DFT results

r²SCAN predicts that MoIrSi (space group Pnma) has a shear modulus of 136 GPa and an E of 351 GPa.

r²SCAN gives DyNiGe (space group Pnma) a shear modulus of 63 GPa and an E of 160 GPa.

r²SCAN+D4 predicts that rocksalt YBi (space group Fm3̄m) has a shear modulus of 37 GPa and an E of 92 GPa.

r²SCAN+rVV10 gives ordered In₀.₇₅Ga₀.₂₅As (space group P4̄3m) a shear modulus of 16 GPa and an E of 39 GPa.

r²SCAN gives GdCd3 (space group P63/mmc) a shear modulus of 18 GPa and an E of 48 GPa.

r²SCAN gives LiCaPO₄ (space group Cmcm) a shear modulus of 42.1 GPa and an E of 109 GPa.

r²SCAN+U predicts that Ni₂Co(PO₄)₂ (space group P2₁) has a shear modulus of 57 GPa and an E of 145 GPa.

r²SCAN gives Pr₁₂Ni₆Tl (space group Im3̄) a shear modulus of 17 GPa and an E of 46 GPa.

r²SCAN predicts that Ca₂Pt₆Si₃ (space group P6̄2m) has a shear modulus of 47.2 GPa and an E of 128 GPa.

r²SCAN gives Cd5TeS4 (space group I-4m2) a shear modulus of 16 GPa and an E of 44 GPa.

r²SCAN+U+rVV10 predicts that SrCuZn(PO4)2 (space group P-1) has a shear modulus of 49 GPa and an E of 126 GPa.

PBEsol gives Ca2Zn7Al (space group P-4m2) a shear modulus of 23 GPa and an E of 62 GPa.

r²SCAN predicts that Ti₄SiN₃ (space group P6₃/mmc) has a shear modulus of 151 GPa and an E of 371 GPa.

r²SCAN predicts that ScZr₂N₃ (space group Immm) has a shear modulus of 173 GPa and an E of 420 GPa.

r²SCAN+rVV10 gives SbAs3Te6 (space group Cm) a shear modulus of 17 GPa and an E of 42 GPa.

r²SCAN predicts that PdCdSb (space group F-43m) has a shear modulus of 24 GPa and an E of 66 GPa.

r²SCAN+rVV10 gives CaGeTe₂ (space group R3̄m) a shear modulus of 31 GPa and an E of 77 GPa.

r²SCAN+rVV10 predicts that ZrNI (space group R3̄m) has a shear modulus of 26 GPa and an E of 68 GPa.

r²SCAN+rVV10 predicts that SrMg₅P₄ (space group P3̄m1) has a shear modulus of 36 GPa and an E of 91 GPa.

r²SCAN gives CsHPO₃F (space group P1̄) a shear modulus of 6 GPa and an E of 17 GPa.

r²SCAN gives Ho₂Au₃ (space group I4/mmm) a shear modulus of 36 GPa and an E of 97 GPa.

r²SCAN gives PrPt₃In₂ (space group Pnma) a shear modulus of 34 GPa and an E of 92 GPa.

r²SCAN predicts that K6Si2OS6 (space group P21/c) has a shear modulus of 14 GPa and an E of 34 GPa.

r²SCAN+rVV10 gives MnFe2B4 (space group Immm) a shear modulus of 173 GPa and an E of 419 GPa.